Computed values

[HSE] rutile GeO2, Al–N complex (AlGe–NO) (remark: Al_Ge–N_O(+4) may not be converged; N_O(+5) can rearrange into a lower defect; N_O(+5) may not be converged; the host may rearrange around N_O(+5)): pair binding energy (positive = bound) for EF at the VBM = 3.08 eV